Simulation summary

## the gas-phase ligand exchange SiH(CH3)3 + Si2H6 → SiH2(CH3)2 + CH3SiH2SiH3
PW6B95-D3(BJ)//ωB97X-D3(BJ) results
remark: not checked against measurements
activation enthalpy at 298 K (from separated reactants, singlet path): 276.4 kJ/mol

## gas-phase reaction VCp2 + H2O → VCp(OH) + CpH
ωB97M-V//PBE0-D3(BJ) results
remark: not checked against measurements; the saddle lies below the separated products; the barrier from the reactants' complex may be much higher
activation enthalpy at 298 K (one step, from separated reactants): 111.9 kJ/mol
Gibbs energy of activation at 298 K and 1 bar (one step, from separated reactants): 147 kJ/mol
Gibbs energy of activation at 500 K and 1 bar (one step, from separated reactants): 172 kJ/mol
Gibbs energy of activation at 700 K and 1 bar (one step, from separated reactants): 197 kJ/mol

## gas-phase reaction TeH(NHMe) → Te + MeNH2
ωB97M-V//PBE0-D3(BJ) results
remark: not checked against measurements; the products need a change of spin
activation enthalpy at 298 K (one step): 150.1 kJ/mol
Gibbs energy of activation at 298 K and 1 bar (one step): 151 kJ/mol
Gibbs energy of activation at 500 K and 1 bar (one step): 152 kJ/mol
Gibbs energy of activation at 700 K and 1 bar (one step): 153 kJ/mol

## gas-phase reaction Al(iPr-amd)Cl2 → Al(CH3)Cl2 + CH3CH(CH3)NC(CH3)NCHCH3, iPr-amd: N,N'-diisopropylacetamidinate
ωB97M-V//PBE0-D3(BJ) in PySCF results
remark: this method missed its lab check on main-group barriers; the saddle lies below the separated products; a bond opens before this saddle, over an unknown barrier
activation enthalpy at 298 K (one step): 252.8 kJ/mol

## gas-phase reaction Cd(NEt2)2 → Cd(NHEt)(NEt2) + C2H4
r2SCAN-D4//PBE0-D3(BJ) results
remark: not checked against measurements; a lower saddle may have been missed
activation enthalpy at 298 K (one step): 233.0 kJ/mol

## gas-phase reaction TiCl3(NMe2) → TiHCl3 + MeN=CH2
CCSD(T)//PBE0-D3(BJ) results
remark: not checked against measurements; the saddle lies below the separated products
activation enthalpy at 298 K (one step): 215.3 kJ/mol

## the gas-phase addition MoO2Cl2 + SiH4 → MoO(SiH3)(OH)Cl2
CCSD(T)//ωB97X-D3(BJ) results
remark: not checked against measurements; its basis overbinds saddles with such heavy atoms, so the barrier is probably too low
activation enthalpy at 298 K (from separated reactants, singlet path): 175.9 kJ/mol

## gas-phase reaction TaF4(NHtBu) → TaF4(NH2) + Me2C=CH2
ωB97M(2)//PBE0-D3(BJ) results
remark: not checked against measurements
activation enthalpy at 298 K (one step): 232.8 kJ/mol

## gas-phase reaction P(OMe)3 → PH(OMe)2 + HCHO
ωB97M-V//PBE0-D3(BJ) results
remark: not checked against measurements
activation enthalpy at 298 K (one step): 270.4 kJ/mol
Gibbs energy of activation at 298 K and 1 bar (one step): 276 kJ/mol
Gibbs energy of activation at 500 K and 1 bar (one step): 278 kJ/mol
Gibbs energy of activation at 700 K and 1 bar (one step): 279 kJ/mol

## gas-phase reaction SeBr2 + NH3 → SeBr(NH2) + HBr
r2SCAN-D4//PBE0-D3(BJ) results
remark: not checked against measurements; the saddle lies below the separated products; the barrier from the reactants' complex may be much higher
activation enthalpy at 298 K (one step, from separated reactants): 15.0 kJ/mol

## the gas-phase abstraction TiCl4 + H → TiCl3 + HCl
PBE0-D3(BJ)//ωB97X-D3(BJ) results
remark: the same calculation in ωB97M-V missed its lab check on activation energies
activation enthalpy at 298 K (from separated reactants, doublet path): 18.5 kJ/mol

## the gas-phase silylation WF6 + SiH4 → W(SiH3)F5 + HF
PBE0-D3(BJ)//ωB97X-D3(BJ) results
remark: not checked against measurements
activation enthalpy at 298 K (from separated reactants, singlet path): 202.8 kJ/mol

## gas-phase reaction WO2Cl2 + SiH4 → WO2HCl + SiH3Cl
PBE0-D3(BJ) results
remark: not checked against measurements
activation enthalpy at 298 K (one step, from separated reactants): 95.5 kJ/mol
activation entropy at 298 K and 1 bar (one step, from separated reactants): -136 J/(mol K)

## the gas-phase protolysis MoF6 + HI → MoF5I + HF
ωB97M-V//ωB97X-D3(BJ) results
remark: this method missed its lab check on activation energies
activation enthalpy at 298 K (from separated reactants, singlet path): 107.4 kJ/mol

## gas-phase reaction AsH2(NMe2) → AsH + HNMe2
r2SCAN-D4//PBE0-D3(BJ) results
remark: not checked against measurements; the products need a change of spin
activation enthalpy at 298 K (one step): 161.2 kJ/mol

## the gas-phase protolysis In(CH3)3 + HCOOH → In(HCOO)(CH3)2 + CH4
ωB97M-V//ωB97X-D3(BJ) results
remark: this method missed its lab check on activation energies
activation enthalpy at 298 K (from separated reactants, singlet path): -28.0 kJ/mol

## gas-phase reaction MoOF4 + SiH3NHSiH3 → MoO(N(SiH3)2)F3 + HF, second reactant: a molecular model of an imide bridge; surface modeled: silicon nitride
CCSD(T)//ωB97X-D3(BJ) (ωB97X-V for some structures) results
remark: not checked against measurements; its basis overbinds saddles with such heavy atoms, so the barrier is probably too low
activation enthalpy at 298 K (from separated reactants, singlet path): 27.0 kJ/mol

## gas-phase reaction InEt2(hmds) → InHEt(hmds) + C2H4, hmds: bis(trimethylsilyl)amido
CCSD(T)//PBE0-D3(BJ) results
remark: not checked against measurements
activation enthalpy at 298 K (one step): 178.4 kJ/mol

## protolytic elimination of C2H6 from Ga(C2H5)3 + N2H4 to form Ga(NH2NH)(C2H5)2 in the gas phase
PW6B95-D3(BJ)//ωB97X-D3(BJ) results
remark: the same calculation in ωB97M-V missed its lab check on activation energies
activation enthalpy at 298 K (from separated reactants, singlet path): 59.7 kJ/mol

## gas-phase reaction B(OMe)3 + HF → BF(OMe)2 + MeOH
ωB97M(2)//PBE0-D3(BJ) results
remark: not checked against measurements; the barrier from the reactants' complex may be much higher
activation enthalpy at 298 K (one step, from separated reactants): 72.0 kJ/mol

## vapor-phase conversion of SiH3N(CH3)2 and NH2 into SiH2N(CH3)2 and NH3 by an abstraction mechanism
PW6B95-D3(BJ)//ωB97X-D3(BJ) results
remark: the same calculation in ωB97M-V missed its lab check on activation energies
activation enthalpy at 298 K (from separated reactants, doublet path): 1.8 kJ/mol

## gas-phase reaction Ge2H6 + NH3 → GeH3(NH2) + GeH4
ωB97M(2)//PBE0-D3(BJ) results
remark: not checked against measurements; the barrier from the reactants' complex may be much higher
activation enthalpy at 298 K (one step, from separated reactants): 185.9 kJ/mol

## the gas-phase reaction InMe2(dmp) + NH3 → InMe2(NH2) + NMe2Pr, dmp: 3-dimethylaminopropyl
CCSD(T)//PBE0-D3(BJ) results
remark: not checked against measurements; the barrier from the reactants' complex may be much higher
activation enthalpy at 298 K (one step, from separated reactants): 115.9 kJ/mol

## gas-phase silylation reaction SiH2Cl2 + SiH4 → SiH3SiHCl2 + H2
ωB97M-V//ωB97X-D3(BJ) results
remark: not checked against measurements
activation enthalpy at 298 K (from separated reactants, singlet path): 278.3 kJ/mol